First-principles data

| crystal | symmetry | case | functional | result |
|---|---|---|---|---|
| alpha-HgI2 | P42/nmc | sheet, 2 layers | PBE+D3(BJ) | electron affinity (EA) 4.56 eV |
| trigonal Al2 N1 P1 | P3m1 | Hg(Al) defect (3-fold site), ε_biaxial = -0.5%, strain plane (0001) in the ordered-cell basis, doping level 1/18 | PET-OMat-S (machine-learned potential) | substitution energy E_sub 2.34 eV |